Computed values

With rVV10, we obtain for carbon dioxide (CO2) (space group P4_2/mnm) (remark: doubtful) a hole eff. mass (directional harmonic avg.) of 3.192 m0. Calculations on GaSCl (space group Amm2) with r2SCAN+D4 yield a hole eff. mass (directional harmonic avg.) of 1.659 m0. Calculations on C7H5NO5 (space group P-1) (+0.8% biaxial strain parallel to (100)) with r2SCAN+rVV10 yield a hole eff. mass (directional harmonic avg.) of 2.727 m0, an E_strain of 0.084 meV atom⁻¹ and an average in-plane stress (tensile positive) of 0.198 GPa. Calculations on In2Al4As3P3 (space group P3m1) (+0.75% biaxial strain parallel to (0001)) with r2SCAN yield a hole eff. mass (directional harmonic avg.) of 0.295 m0, an E_strain of 1.325 meV atom⁻¹ and an average in-plane stress (tensile positive) of 1.212 GPa. With rVV10, we obtain for C2H6Se6 (space group P2_1/c) (-1.5% strain along [010], no Poisson relaxation) a hole eff. mass (directional harmonic avg.) of 1.608 m0, an E_strain of 0.220 meV atom⁻¹ and a uniaxial stress (tension positive) of -0.245 GPa. Calculations on magnesium orthostannate (Mg2SnO4) (space group C2/m) (+1.5% [100] uniaxial strain) with MVS yield a hole eff. mass (directional harmonic avg.) of 2.222 m0. With LDA, we obtain for ZnSe (space group P42/mnm) a hole eff. mass (directional harmonic avg.) of 0.328 m0. In the lab, ZnSe (phase not stated) shows a hole mass of 0.6 m_e (300 K, zincblende and wurtzite not distinguished). With PBEsol, we obtain for manganese(II) hexafluorotitanate (MnTiF6) (space group P-1) (-2% biaxial strain parallel to (010)) (remark: doubtful) a hole eff. mass (directional harmonic avg.) of 1.665 m0. With GAM, we obtain for the magnesium lanthanum zirconium oxide MgLa2ZrO6 (space group R-3) (+1.5% equibiaxial strain in (0001), other strain components zero) a hole eff. mass (directional harmonic avg.) of 1.205 m0, an E_strain of 5.174 meV atom⁻¹ and an average in-plane stress (tensile positive) of 4.939 GPa. With PBEsol, we obtain for the calcium cadmium sulfide Ca3CdS4 (space group Pmmm) (remark: doubtful) a hole eff. mass (directional harmonic avg.) of 0.698 m0. With optB86b-vdW+U+SOC, we obtain for Ba2CN2Cl2 (space group C2/m) (remark: doubtful) a hole eff. mass (directional harmonic avg.) of 4.790 m0. Calculations on the magnesium beryllium zinc sulfide MgBeZn4S6 (space group Cm) (+2% [100] uniaxial strain) with PBEsol yield a hole eff. mass (directional harmonic avg.) of 0.559 m0, an E_strain of 1.971 meV atom⁻¹ and a uniaxial stress (tension positive) of 1.775 GPa.